First-principles data

formula & space group & system & method & remark & result \\
\hline
CuS2 & Pa-3 & Se substituting for S, 6.25% Se & optB88-vdW & - & density of states within about 0.4 eV of the Fermi energy 0.532 states/eV per atom \\
corundum-type indium oxide(0001) surface & - & slab thickness = 12.1 Å & DFT (PBEsol) & - & γ_surf 1.22 J m-2 \\
orthorhombic HInO2(100) surface & Pmn2_1, no. 31 & slab thickness = 10.0 Å & DFT (PBEsol) & doubtful: it includes the strain energy of another functional's geometry & γ_surf 1.24 J m-2 \\
Ga2SbBi & I-42d & - & DFT (PBE) & - & lattice parameter along the a axis 6.355 Å; c-axis length 12.56 Å \\
Ba3Hf2SnO9 & P-3m1 & neutral Hf-on-Ba antisite (site 1 of 2), 30-atom cell, from the pure elements & DFT (PBE) & doubtful & ΔEf 1.68 eV \\
trigonal ordered CdSe0.5Te0.5 & P3m1, no. 156 & - & MACE-MPA-0 (machine-learned potential) & - & V/N 33.5 Å³/atom \\
monoclinic Si2GeN4(010) surface & P2_1/m, no. 11 & slab thickness = 5.9 Å & DFT (PBEsol) & - & electron affinity 4.55 eV \\
CdHgZn2S4 & R3m & Sb substituting for S (next to 3 Hg and 1 Zn), 1 in 16 & r2SCAN meta-GGA & doubtful: the moment doesn't fit the electron count, so bands are partly filled on this k-mesh & net magnetic moment of the simulation cell (spin only) 0.778 Bohr magnetons; largest local spin magnetic moment μ_spin 0.173 Bohr magnetons \\